DFT results

r²SCAN+rVV10 predicts that the silver mercury aluminum telluride AgHg2AlTe4 (I-42m) (species: H2O) has a −ΔE_rxn for H2O uptake of 2.18 eV per molecule and a gravimetric H2O uptake in the first step of 2.6 %.